DFT results

With PBE, we obtain for V2Ga (I4/mcm, tetragonal) a shear modulus of 82 GPa and a Young's modulus of 209 GPa.
Calculations on ZrV2H2 (I-4) with PBE yield a shear modulus of 66 GPa and a Young's modulus of 174 GPa.
Calculations on ScCuGe (P63mc, hexagonal) with r2SCAN yield a shear modulus of 76 GPa and a Young's modulus of 186 GPa.
With r2SCAN, we obtain for WCrP2 (P63/mmc, hexagonal) a shear modulus of 111.9 GPa and a Young's modulus of 265 GPa.
With r2SCAN, we obtain for PtPb2 (Pnnm, orthorhombic) a shear modulus of 18 GPa and a Young's modulus of 48 GPa.
With PBE, we obtain for LuFe2Si2 (I4/mmm, tetragonal) a shear modulus of 71.3 GPa and a Young's modulus of 185 GPa.
With r2SCAN, we obtain for LaRh2Si2 (I4/mmm, tetragonal) a shear modulus of 83 GPa and a Young's modulus of 205 GPa.
Calculations on Cu2BrCl (P4/nmm, tetragonal) with r²SCAN+rVV10 yield a shear modulus of 11 GPa and a Young's modulus of 29 GPa.
With r²SCAN+rVV10, we obtain for K2Ti5O8N2 (C2/m, monoclinic) a shear modulus of 52 GPa and a Young's modulus of 131 GPa.
With r²SCAN+rVV10, we obtain for MoSi2N4 (P63/mmc) a shear modulus of 99 GPa and a Young's modulus of 240 GPa.
Calculations on GdLu2ScAl4 (P4/mmm) with r2SCAN yield a shear modulus of 40 GPa and a Young's modulus of 101 GPa.
With r2SCAN, we obtain for Eu3ZnN (Pm-3m, cubic) a shear modulus of 24.3 GPa and a Young's modulus of 62 GPa.
With r2SCAN, we obtain for EuWC2 (Pnma, orthorhombic) a shear modulus of 86 GPa and a Young's modulus of 215 GPa.
With r2SCAN, we obtain for TiB (R-3m) a shear modulus of 121 GPa and a Young's modulus of 296 GPa. When TiB (Pnma) is measured, the Young's modulus is 467 GPa (whisker).
With r²SCAN+rVV10, we obtain for PbUTe2O8 (P21/c, monoclinic) a shear modulus of 30 GPa and a Young's modulus of 73 GPa.
Calculations on TaIr (P4/mmm) with PBE yield a shear modulus of 111.7 GPa and a Young's modulus of 295 GPa.
With r²SCAN+rVV10, we obtain for SrAuCl (Pnma, orthorhombic) a shear modulus of 14 GPa and a Young's modulus of 37 GPa.
Calculations on GdNiGa (P-62m, hexagonal) with r2SCAN yield a shear modulus of 37 GPa and a Young's modulus of 98 GPa.
With r2SCAN, we obtain for CsHgF3 (P63/mmc) (no spin) a shear modulus of 8 GPa and a Young's modulus of 22 GPa.
Calculations on YCo2Ru2B4 (Pmmn, orthorhombic) with r2SCAN yield a shear modulus of 117 GPa and a Young's modulus of 304 GPa.
With r2SCAN, we obtain for ZrNi2Zn3 (P6/mmm) a shear modulus of 43 GPa and a Young's modulus of 118 GPa.
Calculations on Ge2SiO6 (Pmc21) with r²SCAN+rVV10 yield a shear modulus of 47 GPa.
Calculations on HoAu3 (I4/mmm, tetragonal) with PBE yield a shear modulus of 23.6 GPa and a Young's modulus of 66 GPa.
Calculations on Li3LuP2 (P-3m1, trigonal) with r2SCAN yield a shear modulus of 59.6 GPa and a Young's modulus of 138 GPa.